tetragonal ordered Ga0.5Al0.5Sb (P-4m2, No. 115) by r2SCAN+rVV10 => G 33 GPa, Young's modulus (Y) 84 GPa